Calculated properties

compound & space group & functional & remark & result \\
\hline
Zr7In & Fm-3m & PET-MAD-S 1.6 (machine-learned potential) & - & enthalpy of formation -0.1 eV/atom \\
Cu3Ge & Pm-3m, no. 221 & hybrid DFT (HSE06) & without LO-TO splitting & highest optical phonon frequency at Γ 209 cm⁻¹ \\